With derived from G₀W₀@HSE06, we obtain for NaLiS [P4/nmm] a G0W0 correction to the HSE06 band gap of 1.28 eV.